| Crystal | Symmetry | Method | Remark | Net moment [μB/atom] |
|---|---|---|---|---|
| MnTl₂Cl₄ | I4/mmm | r2SCAN+rVV10 | - | 0.00 |
| yttrium pyrogermanate (Y₂Ge₂O₇) | C2/m | DFT (r2SCAN) | - | 0.00 |
| Sr16MgGe14ReO48 | Fm-3m | r2SCANh | the magnetic order is undecided | 0.01 |
| Be₂GeSiN₄ | Pmn2₁ | hybrid DFT (HSE06) | - | 0.00 |
| Mn₅Si₃O₁₂ | C2/c | DFT (r2SCAN) | the magnetic order is undecided | 1.15 |
| PdAg₁₆Ca₇Te₁₆ | C2/m | HSEsol | - | 0.00 |
| AlGa₆La₂ | P-3m1 | DFT (r2SCAN) | - | 0.00 |
| Cu16Zn7FeSn8Se24S8 | P1 | DFT (r2SCAN) | the magnetic order is undecided | 0.06 |
| GaFe₃Si₂ | P4/mmm | DFT (r2SCAN) | - | 0.00 |
| Pr₂GeP | Cmcm | hybrid DFT (HSE06) | 4f moments left out | 0.00 |
| TaBi₇Sb₂₄Se₄₈ | Cm | r2SCAN+rVV10 | the magnetic order is undecided | 0.00 |
| AgPN₂ | I-42d | DFT (r2SCAN) | - | 0.00 |
| AlIn₇Cu₈Se₈S₈ | C2 | r2SCANh | - | 0.00 |
| Zr₅N₄ | C2/m | DFT (r2SCAN) | - | 0.00 |
| ThK₂O₃ | C2/c | DFT (r2SCAN) | - | 0.00 |
| Al₈Mg₁₆Ag₇RbTe₃₂ | I-42m | HSEsol | - | 0.00 |
| Al₅Co | I4/mcm | DFT (r2SCAN) | - | 0.00 |
| Sr₃B₂N₄ | Pm-3m | r2SCAN+rVV10 | - | 0.00 |
| BeCd₃Se₄ | I-42m | hybrid DFT (HSE06) | - | 0.00 |
| BiKP₂S₆ | P2₁ | r2SCAN+rVV10 | - | 0.00 |
| Ru₁₅ZrY₁₆O₄₈ | P-1 | DFT (r2SCAN) | the magnetic order is undecided | 0.17 |
| Pd₂Fe₃ | I4/mmm | DFT (r2SCAN) | - | 1.98 |
| MnZrGe | Pnma | DFT (r2SCAN) | - | 0.00 |
| CdHgTeS | Pmc2₁ | r2SCAN+rVV10 | - | 0.00 |
| MnSnO3 | R3c | r2SCAN+U+rVV10 | - | 0.00 |
| CdGeO3 ilmenite | R-3 | optB86b-vdW | - | 0.00 |
| aluminium vanadate (AlVO₄) | P-1 | r2SCAN+U | - | 0.00 |
| ZrLu₂O₅ | Cmcm | hybrid DFT (HSE06) | - | 0.00 |
| Ta₁₆HfAl₇O₄₈ | Fmmm | r2SCANh | - | 0.01 |
| CoY₆Te₂ | Amm2 | DFT (r2SCAN) | - | 0.00 |
| Al₈AuAg₇O₁₆ | P-6m2 | hybrid DFT (HSE06) | - | 0.00 |
| Be₄TaHf | P6/mmm | DFT (r2SCAN) | - | 0.00 |